the gas-phase dissociative electron attachment e⁻ + WI2 → WI⁻ + I by B2GP-PLYP-D3(BJ)//ωB97X-D3(BJ) (remark: not checked against measurements; includes a large, rough spin-orbit shift; a ground state's spin is unsure) => 0 K thermochemical limit for the reaction 1.71 eV
the gas-phase dissociative ionization e⁻ + BMe(OH2) → B(OH2) + CH3⁺ + 2 e⁻ by PBE0-D3(BJ)//ωB97X-D3(BJ) (remark: not checked against measurements) => 0 K thermochemical limit for the reaction 13.78 eV
electron attachment to an isolated BF(NH2)2 molecule with dissociation into neutral BF(NH2) and the NH2⁻ anion by B2GP-PLYP-D3(BJ)//ωB97X-D3(BJ) (remark: not checked against measurements) => 0 K thermochemical limit for the reaction 4.86 eV
gas-phase ion-pair formation e⁻ + InCl2(OMe) → InCl2⁻ + OCH3⁺ (rearranged) + e⁻ by B2GP-PLYP-D3(BJ)//ωB97X-D3(BJ) (remark: not checked against measurements) => 0 K thermochemical limit for the reaction 6.71 eV
electron-impact dissociative attachment of CH2FCHF2 gas forming CHF2CH2 and F⁻, parent molecule: 1,1,2-trifluoroethane by PBE0-D3(BJ)//ωB97X-D3(BJ) (remark: not checked against measurements) => 0 K thermochemical limit for the reaction 1.40 eV
electron-induced loss of a singly charged bromine cation from gas-phase PtBr(CO) leaving neutral Pt(CO) and 2 free electrons by CCSD(T)//ωB97X-D3(BJ) (remark: not checked against measurements) => 0 K thermochemical limit for the reaction 14.15 eV
gas-phase dissociative electron attachment e⁻ + Sn(iPr)(NMe2)3 → Sn(NMe2)3⁻ + iPr by ωB97M-V//ωB97X-D3(BJ) (remark: not checked against measurements) => 0 K thermochemical limit for the reaction 0.09 eV
electron-impact dissociative attachment of VF5 gas forming VF4 and F⁻ by ωB97M-V//ωB97X-D3(BJ) (remark: not checked against measurements; a structure keeps a stray imaginary mode) => 0 K thermochemical limit for the reaction -0.94 eV
the gas-phase dissociative ionization e⁻ + GaI2 → GaI + I⁺ + 2 e⁻ by ωB97M-V//ωB97X-D3(BJ) (remark: not checked against measurements) => 0 K thermochemical limit for the reaction 11.25 eV
gas-phase dissociative ionization e⁻ + AlH3(NMe3) → AlH3⁺ + NMe3 + 2 e⁻ by r2SCAN-D4//ωB97X-D3(BJ) (remark: not checked against measurements) => 0 K thermochemical limit for the reaction 11.57 eV
the gas-phase dissociative ionization e⁻ + ZrCl4(PMe3) → ZrCl4 + PMe3⁺ + 2 e⁻ by ωB97M-V//ωB97X-D3(BJ) (remark: not checked against measurements) => 0 K thermochemical limit for the reaction 8.81 eV
gas-phase DEA reaction TiBr4 + e⁻ → TiBr3⁻ + Br by r2SCAN-D4//ωB97X-D3(BJ) (remark: not checked against measurements) => 0 K thermochemical limit for the reaction 1.49 eV
gas-phase DEA reaction CoOI2 + e⁻ → CoI2⁻ + O by B2GP-PLYP-D3(BJ)//ωB97X-D3(BJ) (remark: not checked against measurements; a ground state's spin is unsure) => 0 K thermochemical limit for the reaction -1.01 eV
gas-phase dissociative ionization e⁻ + SiI(OMe) → Si(OMe) + I⁺ + 2 e⁻ by PBE0-D3(BJ)//ωB97X-D3(BJ) (remark: not checked against measurements) => 0 K thermochemical limit for the reaction 13.55 eV
gas-phase ion-pair formation e⁻ + SiBr(OMe) → SiBr⁺ + OCH3⁻ + e⁻ by ωB97M-V//ωB97X-D3(BJ) (remark: not checked against measurements) => 0 K thermochemical limit for the reaction 10.42 eV
gas-phase ion-pair formation e⁻ + Hf(MeCp) → Hf⁺ + MeCp⁻ + e⁻ by CCSD(T)//ωB97X-D3(BJ) (remark: not checked against measurements; spin-contaminated; an atom's spin-orbit lowering may be too small) => 0 K thermochemical limit for the reaction 9.12 eV